HoBi(AsO4)2 [I-4m2], (310) surface by r²SCAN -> surface energy 0.7 J/m2
orthorhombic BaSi6N8 [Imm2, no. 44], (310) facet by r²SCAN -> surface energy 2.2 J/m2
Sc7P3 [P63mc], (10-12) surface by r²SCAN+rVV10 -> surface energy 1.5 J/m2
tetragonal Cd2GeS4 [I-4, no. 82], (001) facet by r²SCAN -> surface energy 0.5 J/m2
AgCuAl2Te2Se2 [C2], (11-1) surface by r²SCAN+rVV10 -> surface energy 0.5 J/m2
orthorhombic K3AuSn4 [Pmmn, no. 59], (100) facet by r²SCAN+rVV10 -> surface energy 0.3 J/m2
tetragonal AgHg2AlTe4 [I-4, no. 82], (102) facet by r²SCAN -> surface energy 0.2 J/m2
rhombohedral TlBS2 [R-3c, no. 167], (0001) facet by r²SCAN+rVV10 -> surface energy 0.2 J/m2